1. molybdenum ditelluride (P2$_{1}$/m, #11), n-type conduction: r²SCAN + spin-orbit coupling (remark: The undoped crystal's own electrons and holes change the coefficient by 10 μV/K or more up to 10²⁰ per cm³ at 300 K, up to 10²¹ at 600 K and up to 10²¹ at 900 K, and the second set's often at heavier doping and lower temperature too. Those values hang on the overlap, and on giving electrons and holes the same relaxation time. r2SCAN can close a real gap. HSE06 gives these bands no gap) Seebeck coefficient (1e+18 cm⁻³ doping, 300 K) -17 uV/K, Seebeck coefficient (1e+19 cm⁻³ doping, 300 K) -19 uV/K, Seebeck coefficient (1e+20 cm⁻³ doping, 300 K) -34 uV/K, Seebeck coefficient (1e+21 cm⁻³ doping, 300 K) -40 uV/K
2. strontium borohydride (Pbcn, #60), n-type conduction: r²SCAN + spin-orbit coupling Seebeck coefficient (1e+18 cm⁻³ doping, 300 K) -568 uV/K, Seebeck coefficient (1e+19 cm⁻³ doping, 300 K) -371 uV/K, Seebeck coefficient (1e+20 cm⁻³ doping, 300 K) -188 uV/K, Seebeck coefficient (1e+21 cm⁻³ doping, 300 K) -68 uV/K
3. Cd3(BO3)2 (Pnnm), electrons: HSE06 + spin-orbit coupling Seebeck coefficient (1e+18 cm⁻³ doping, 300 K) -371 uV/K, Seebeck coefficient (1e+19 cm⁻³ doping, 300 K) -184 uV/K, Seebeck coefficient (1e+20 cm⁻³ doping, 300 K) -54 uV/K
4. BaAl2P2 (P21/c), holes: HSE06 + spin-orbit coupling Seebeck coefficient (1e+18 cm⁻³ doping, 300 K) 582 uV/K, Seebeck coefficient (1e+19 cm⁻³ doping, 300 K) 384 uV/K, Seebeck coefficient (1e+20 cm⁻³ doping, 300 K) 188 uV/K, Seebeck coefficient (1e+21 cm⁻³ doping, 300 K) 40 uV/K